LDA run on Ti3Cu4Al2 (P-3m1), (11-20) surface, 8.5 Å film (remark: doubtful: it includes the strain energy of another functional's geometry) finished: specific surface energy = 2.23 J m⁻²
r²SCAN run on Al1 B2 Ir5 Mg2 (P4/mbm, no. 127), neutral magnesium-on-aluminum antisite defect (MgAl), 40 atoms per supercell finished: average outward displacement of the defect's nearest neighbors = 0.036 Å, greatest distance moved by any host atom = 0.039 Å